First-principles data

Within MACE-MPA-0 (machine-learned potential), monoclinic LaAsTe₃ [#11] (remark: doubtful: it relaxed to a cell whose proportions differ from the given one's by over 8%) is found to have a V/N of 31 Å³ per atom.